Calculated properties

MgZn₂Al₂ (I4/mmm, no. 139), (100) surface plane, 7.7 Å thick film by HSEsol (remark: doubtful: it includes the strain energy of another functional's geometry) => surface energy γ 1.14 J/m2
Ti2NiZn5 (I4/mmm), (100) surface, 3.8 Å film by GGA-PBEsol (remark: doubtful) => electron spin polarization in an energy window around EF 0.11 %